Computed values

Crystal; Symmetry; Theory; E_f [eV per atom]
AgTaSe3; Cmcm; PET-OMAD-S (machine-learned potential); -0.53